DFT results

Compound & Space group & Case & Theory & Result \\
\hline
CdMnSe2 & Cm & +0.75% uniaxial strain along [001] & PBE0 & highest spin moment of any atom 4.332 μB \\
SnCuTlN$_2$ & P$\bar{4}$m2 & - & BLYP & ΔE$_f$ 0.63 eV/atom \\